Computed values

When an In atom (with a share of the trapped electrons; neighbours O at 2.16, 2.16, 2.21 and 2.29 Å; nearest metal Zn at 2.79 Å; 1.71 Å from the defect) at an O vacancy (charge 0; the missing O was bonded to 1 In and 3 Zn; nearest metals Zn at 1.6 Å, In at 1.7 Å, Zn at 1.8 Å, Zn at 2.8 Å and Zn at 3.3 Å) in amorphous InGaZnO4 is calculated with r²SCAN (remark: a learned potential made the glass; includes a lasting rearrangement of the glass), the gain of s electrons in the atom's sphere (relative to the same atom without the defect) is 0.10.

We ran r²SCAN on a Ga atom (with a share of the trapped electrons; neighbours O at 1.89, 1.89 and 1.92 Å; nearest metal Ga at 2.44 Å; 2.37 Å from the defect) at interstitial H (charge -1; as a hydroxyl; nearest metals Ga at 2.4 Å, Ga at 2.5 Å, Ga at 2.5 Å, Ga at 2.6 Å and Ga at 2.7 Å) in amorphous-phase Ga2O3 (remark: a learned potential made the glass; metals trap two of the electrons, and in HSE06 such forms are almost never as stable as charge +1; includes a lasting rearrangement of the glass) and found that its gain of s electrons in the atom's sphere (relative to the same atom without the defect) is 0.11.

When a Ga atom (with a share of the trapped electrons; neighbours O at 1.88, 1.92 and 1.94 Å; nearest metal Ga at 2.41 Å; 3.23 Å from the defect) at interstitial H (charge -1; as a hydroxyl; nearest metals Ga at 2.3 Å, Ga at 2.4 Å, Ga at 2.4 Å, Ga at 2.9 Å and Ga at 3.0 Å) in a-Ga-Zn-O (cation ratio Ga:Zn = 5:1) is calculated with r²SCAN (remark: a learned potential made the glass; metals trap two of the electrons, and in HSE06 such forms are almost never as stable as charge +1), the gain of s electrons in the atom's sphere (relative to the same atom without the defect) is 0.16.

We ran r²SCAN on a Zn atom (with a share of the trapped electrons; neighbours O at 1.96, 2.05 and 2.07 Å; nearest metal In at 2.67 Å; 2.99 Å from the defect) at interstitial H (charge -1; as a hydroxyl; nearest metals Ga at 2.4 Å, Zn at 2.6 Å, In at 2.9 Å, Zn at 3.0 Å and Zn at 3.0 Å) in amorphous In-Ga-Zn oxide (In:Ga:Zn = 1:3:2) (remark: a learned potential made the glass; metals trap two of the electrons, and in HSE06 such forms are almost never as stable as charge +1; includes a lasting rearrangement of the glass) and found that its gain of s electrons in the atom's sphere (relative to the same atom without the defect) is 0.05.

When a Ga atom (with a share of the trapped electrons; neighbours O at 1.83, 1.89 and 1.91 Å; nearest metal In at 2.92 Å; 1.68 Å from the defect) at an O vacancy (charge 0; the missing O was bonded to 1 In and 2 Ga; nearest metals In at 1.6 Å, Ga at 1.7 Å, Ga at 2.9 Å, In at 3.1 Å and Zn at 3.4 Å) in amorphous In-Ga-Zn-O (In:Ga:Zn = 1:2:1) is calculated with r²SCAN (remark: a learned potential made the glass; includes a lasting rearrangement of the glass), the gain of s electrons in the atom's sphere (relative to the same atom without the defect) is 0.05.

When an In atom (with a share of the trapped electrons; neighbours O at 2.08, 2.17, 2.18 and 2.22 Å; nearest metal Zn at 2.65 Å; 1.86 Å from the defect) at an O vacancy (charge 0; the missing O was bonded to 3 In and 1 Zn; nearest metals Zn at 1.8 Å, In at 1.9 Å, In at 2.1 Å, In at 2.2 Å and In at 3.6 Å) in amorphous In-Ga-Zn-O (In:Ga:Zn = 2:1:1) is calculated with r²SCAN (remark: a learned potential made the glass; includes a lasting rearrangement of the glass), the gain of s electrons in the atom's sphere (relative to the same atom without the defect) is 0.09.

We ran r²SCAN on a Ga atom (with a share of the trapped electrons; neighbours O at 1.85, 1.93 and 1.94 Å; nearest metal In at 2.71 Å; 1.51 Å from the defect) at an O vacancy (charge 0; the missing O was bonded to 1 In and 2 Ga; nearest metals Ga at 1.5 Å, In at 1.9 Å, Ga at 2.4 Å, Ga at 2.7 Å and Ga at 3.5 Å) in a-In-Ga-O (cation ratio In:Ga = 3:1) (remark: a learned potential made the glass) and found that its gain of s electrons in the atom's sphere (relative to the same atom without the defect) is 0.08.